Simulation summary

Mg₂ZnCdSe₄ (Cm) by HSE06 → computed electronic band gap 2.59 eV
ordered Mg₀.₂₅Cd₀.₇₅S (P3m1) by PET-OMAD-S+D3(BJ) (machine-learned potential) → V/N 23.5 Å^3/atom
Cu₂CdHfSe₂Te₂ (Fmm2) by r²SCAN → V/N 27.1 Å^3/atom
L12 Pd₃Sn (Pm-3m), +1.5% biaxial strain in (111), no Poisson relaxation by PET-OMAD-S (machine-learned potential) (remark: without LO-TO splitting) → highest-frequency Γ mode without LO–TO splitting 190 cm-1
Ag₂ZnSiS₂Se₂ (Fmm2) by HSE12 → computed min. direct gap 2.087 eV, harmonic average of the effective mass of holes over crystal directions 0.704 mₑ
BaCoNiAs₂ (I-4m2) by PBEsol → computed electronic band gap 0.00 eV
CS2 (R-3c) by HSE06+D3(BJ) → V/N 26.1 Å^3/atom
SrTe₃ (P4/mbm) by PET-OMat-S (machine-learned potential) (remark: without LO-TO splitting) → highest-frequency Γ mode without LO–TO splitting 144 cm-1
Ba₂BiSbO₂Te₃ (Cm) by r²SCAN+D3(BJ) (remark: doubtful) → direction-averaged optical dielectric constant 11.08, orientationally averaged refractive index in the long-wavelength limit 3.328
LiNbO3-type ZnSnO₃ (R3c) by DD-r²SCANH → computed electronic band gap 4.13 eV [experiment: band gap 3.4 eV]
Rb3LuCl6 (R-3) by PET-OMat-S+D3(BJ) (machine-learned potential) → V/N 33.7 Å^3/atom
BaSrPt2Ge6 (Amm2), -1% uniaxial strain along [001] by r²SCAN → lowest ω_opt(Γ) (< 0 if imaginary) 82.25 cm-1